Simulation summary

## ZrHfCN(11-20) slab (#156), 6.4 Å thick
r2SCAN results
electron work function: 3.47 eV

## Pt₂Nb(110) slab (#139), 9.6 Å thick
TASK results
electron work function: 4.45 eV

## BaPdP (I41md), (110) surface, 12.4 Å film
rev-vdW-DF2 results
electron work function: 3.19 eV

## Ru5Ni2 (R-3m), (11-20) surface, 4.0 Å film
PBEsol results
electron work function: 4.48 eV

## InPd₂U₂(100) slab (#127), 3.7 Å thick
r2SCAN results
electron work function: 3.55 eV

## RhTa(001) slab (#129), 17.9 Å thick
PBEsol+SOC results
electron work function: 3.67 eV

## CoRuTi₂Si₂(010) slab (#31), 12.2 Å thick
HISS results
electron work function: 4.95 eV

## NiPt₂(001) slab (#141), 17.1 Å thick
r2SCAN results
electron work function: 5.41 eV

## GaPd₂Ba(10-10) slab (#194), 11.4 Å thick
r2SCAN results
electron work function: 3.08 eV

## CuIrCa₄(001) slab (#15), 5.3 Å thick
HSE06 results
electron work function: 2.55 eV

## pyrite-type GeN₂(110) slab, 8.3 Å thick
MS-B86bl results
remark: doubtful: the cell isn't fully relaxed
electron work function: 4.81 eV

## AgSc₄Mg(110) slab (#123), 9.2 Å thick
HSE12 results
electron work function: 2.95 eV